DFT results

The reaction SiH3CH3(g) → SiH3* + CH3* (dissociative adsorption) at two bonded surface atoms (bare Si and bare Si) on otherwise H-terminated Si(110) (periodic surface cell, 1.25 nm²) was studied in r2SCAN+rVV10, where its ZPE contribution to the surface reaction barrier E_a, referenced to the adsorbed reactant equals -0.04 eV, its zero-point correction to E_TS, with the separated reactants as the zero of energy equals 0.00 eV, its ZPE contribution to the adsorption energy of the precursor state before reaction equals 0.04 eV and its ZPE contribution to the overall reaction energy, from the separated reactants to the product equals 0.05 eV.